We ran one-shot HSE06 on r²SCAN+rVV10 orbitals and geometries on a free-standing (001) slab of polar orthorhombic (Pca21) HfO2 with 6 cation layers (polar axis [001], 1×2 slab with 2 OH⁻ added to the positively poled face and 2 H⁺ to the negatively poled face, 2 Hf replaced by Sc and 1 O removed per 52 Å² cell, Sc in the outermost cation layer of the negatively poled face) (remark: not checked against measurements) and found that its solution energy (taking up bixbyite Sc2O3 and giving off monoclinic HfO2) is -0.255 eV per Sc.